DFT results

crystal	space group	functional	result
Sc4Ir7Si6	Im-3m	r2SCAN meta-GGA	unscreened plasma energy of the conduction electrons 2.67 eV; solar absorptance of an opaque sample 55 %; T_vis of a 10 nm film 20 %; average imaginary part of the interband relative permittivity (800–2500 nm) 9.2
Sc3NbPt12	P4/mmm	r2SCAN meta-GGA	unscreened plasma energy of the conduction electrons 3.31 eV; lowest of the three principal unscreened plasma energies 3.20 eV; energy of the lowest-lying plasmon 12.26 eV; solar absorptance of an opaque sample 42 %; T_vis of a 10 nm film 11 %; hyperbolic spectral bandwidth Δ(ħω) 0.00 eV
CuAg9	Pmmm	r2SCAN meta-GGA	unscreened plasma energy of the conduction electrons 8.93 eV; lowest of the three principal unscreened plasma energies 8.83 eV; energy of the lowest-lying plasmon 7.19 eV; localised surface plasmon Q factor (−ε_1/ε_2) for 633 nm light 12; solar absorptance of an opaque sample 9 %; T_vis of a 10 nm film 59 %
MoZn5	Cmmm	r2SCAN meta-GGA	unscreened plasma energy of the conduction electrons 4.13 eV; lowest of the three principal unscreened plasma energies 3.49 eV; energy of the lowest-lying plasmon 14.95 eV; solar absorptance of an opaque sample 48 %; T_vis of a 10 nm film 23 %; hyperbolic spectral bandwidth Δ(ħω) 0.00 eV